DFT results

MS2 run on HfZr2In3C6 (Pm) (remark: doubtful: it includes the strain energy of another functional's geometry) finished: ZrInC2–HfInC2 mixing energy (P2/m endmembers as reference) = -1.488 meV/atom